Computed values

r²SCAN run on W3Mo (Pm-3n), (321) surface finished: E_vac − E_F = 4.31 eV
r2SCAN+rVV10 run on LiHf2S4 (Fd-3m), (310) surface finished: E_vac − E_F = 4.22 eV
GGA-PBEsol run on V2Au3N (P-3m1), (0001) surface finished: E_vac − E_F = 5.30 eV
r²SCAN run on Ta2W3Si10 (C2/m), (201) surface finished: E_vac − E_F = 4.41 eV